Simulation summary

## C10H8As3O6Nb [C2]
HISS results
theoretical band gap: 2.68 eV

## BaInGaO$_{4}$ [Imma]
HSE06 results
theoretical band gap: 2.95 eV

## In$_{5}$B$_{2}$N$_{5}$P$_{2}$ [R3m]
r2SCAN+rVV10 results
theoretical band gap: 0.00 eV

## Ti2CrIr2CuGa2 [P-4m2], +1.5% uniaxial strain along [100]
vdW-DF results
theoretical band gap: 0.00 eV

## Sn3Ge5 [R3m]
mBEEF results
theoretical band gap: 0.00 eV

## Mg$_{4}$Rh$_{2}$PtAu [R-3m], (0001) biaxial strain, ε$_{∥}$ = +1%, ε$_{⊥}$ = 0
PBEsol results
theoretical band gap: 0.00 eV

## Al$_{7}$As$_{3}$P$_{4}$ [R3m]
HSE06 results
theoretical band gap: 1.92 eV

## AgP$_{3}$O$_{8}$ [C2/m]
LDA results
remark: doubtful: it relaxed to a cell whose proportions differ from the given one's by over 8%
theoretical band gap: 2.88 eV